Computed values

## Ca2La3Sb3As [P63/mcm]
the learned potential PET-MAD, at its own relaxed structure and not DFT's results
equilibrium volume predicted by a machine-learned interatomic potential: 30.85 Å^3/atom
formation energy ΔEf with structures relaxed and evaluated by a machine-learned interatomic potential: -1.399 eV per atom
machine-learned force field energy above the hull of competing phases at MLFF-optimised geometries: 36 meV atom⁻¹